First-principles data

crystal; space group; case; functional; remark; result
H3PO4-promoted aqueous-phase hydrolysis of the Si-O linkage in the Si(OSiH3)3-OSiH3 cluster representing SiO2; -; 3 further explicit waters, etchant at 1 mol/L, direct path with no adduct; ωB97M-V/SMD//B3LYP-D4; this method missed its lab check; "gas-phase ΔEel part of the activation Gibbs energy at 25 °C 6.2 kJ mol⁻¹; continuum solvation contribution to the Gibbs energy of activation at 25 °C 27.6 kJ mol⁻¹; ΔZPE‡ at 25 °C -3.1 kJ mol⁻¹; thermal enthalpy contribution to the Gibbs free energy of activation at 25 °C -6.1 kJ mol⁻¹; entropic contribution (−TΔS‡) to the Gibbs free energy of activation at 25 °C 74.6 kJ mol⁻¹"
formation of SiH3(CH3) and SiF2(CH2SiH3)2 from HF and SiF(CH2SiH3)3 in aqueous solution; -; undissociated molecules at 1 mol/L in pure water, no explicit solvent; LC-ωPBE-D3(BJ)/SMD//B3LYP-D4; "checked against only a few measurements; the continuum hydrates HF too weakly"; change in Gibbs energy on reaction at 25 °C -120.3 kJ mol⁻¹
4H-SiC; P63mc; Mg on Si's site, 4H polytype, charge 0, spin 1, on the quasi-cubic site of Si, about Cs symmetry, nucleus: Si with 4 C at 1.86 to 1.90 Å, 1.86 Å from the atom with the most spin; DD-PBE0 on HSE06 geometries; -; Voronoi spin population of the atom 0.004 electrons
SnO2 (P42/mnm) with Mo on 6.25% of the Sn sites (1.7×10²¹ cm⁻³); -; periodic array of neutral dopants, at the undoped r2SCAN lattice, no spin-orbit coupling; TASK on r²SCAN geometries; "the same calculation in HSE06 missed its lab check; other states lie between the host-like edges"; calculated Δ(EC − EV) on doping for the host-like band edges 0.217 eV
potassium–rhenium neutral-atom pair in isolation; -; lowest electronic state found, relative to the separate atoms; scalar-relativistic CCSD(T); "not checked against measurements; lacks spin-orbit coupling, which matters here; less sure, as one determinant describes the pair poorly"; "pair interaction energy at an interatomic distance of 2.4 Å 1.148 eV; pair interaction energy at an interatomic distance of 2.6 Å 0.655 eV; pair interaction energy at an interatomic distance of 2.8 Å 0.394 eV"
F on O's site in amorphous In-Ga oxide (In:Ga = 1:5); -; charge +1, as a fluoride ion, with F bonded to Ga at 1.91 Å, Ga at 2.12 Å; DFT-r2SCAN; a learned potential made the glass; "harmonic wavenumber of the highest localised defect vibration (host immobilised) 395 cm⁻¹; Bader charge on that F atom -0.79 e"
β-Si3N4(0001) functionalized with NH2 at 6.0/nm² and NH at 6.0/nm²; -; band of the N-H stretch of weakly hydrogen-bonded NH bonded to two Si (2 modes per cell) at the reacting site before the step N-H* + SiH2I2 → N-SiH2I* + HI, 1.5 nm² cell; r²SCAN+rVV10; "such values missed their lab check in r2SCAN+rVV10; rough for a hydrogen-bonded group"; anharmonicity-corrected wavenumber (Morse model) 3222 cm⁻¹
Pt(111)/a-HfO2/Pt(111); -; model's only O atom bonded to two Hf in the amorphous HfO2 in a stack; PBEsol on r²SCAN geometries; "atoms' shifts narrowly missed their lab check; one small model of the interface; the stack has a lower, rebuilt form; the shift's zero is unsure by a few tenths of an eV"; initial-state O 1s binding-energy shift (relative to the mean line 3 to 5.5 Å from the metal in the amorphous HfO2) -0.19 eV
Ge-S bond oxidation in an aqueous medium with Br2 as the oxidizing agent (GeS2 represented by a GeH2(OH)-SGeH3 cluster); -; 3 further explicit waters, etchant at 1 mol/L, multistep oxidation; LC-ωPBE-D3(BJ)/SMD//B3LYP-D4; "this method missed its lab check; the vibrations don't confirm a saddle; B3LYP-D4 and ωB97M-V disagree, so the saddle may be misplaced"; "ΔG‡(25 °C, largest rise from reactants or any earlier minimum) 38.9 kJ mol⁻¹; decadic logarithm of the Eyring–Polanyi rate per bond in s⁻¹ at 25 °C with etchant at 1 mol dm⁻³ 6.0"
amorphous indium gallium zinc oxide with an atomic ratio of In:Ga:Zn = 4:2:3; -; "O atom (bonded to 2 In and 2 Zn; 3.23 Å from the defect) at interstitial H (charge +1; as a hydroxyl; nearest metals In at 2.6 Å, In at 2.7 Å, Zn at 2.9 Å, In at 3.2 Å and In at 3.3 Å)"; HSE06 on r²SCAN geometries; "such values missed their lab check; a learned potential made the glass"; oxygen-17 quadrupolar coupling C_Q -2.23 MHz
chlorine-modified α-Al2O3(0001) (0.7 O/nm² of the bare surface replaced, each by 2 Cl); -; reaction O(surface) + 2 HCl(g) → 2 Cl(surface) + H2O(g), 1.37 nm² cell; HSE06//r²SCAN+rVV10; not checked against measurements; mean differential reaction energy over the range from zero to this coverage -1.67 eV
gaseous Ge(NH2)4; -; name: tetraaminogermane; r²SCAN-D4//ωB97X-D3(BJ); not checked against measurements; "vertical ionization potential 8.42 eV; adiabatic ionization potential 8.19 eV"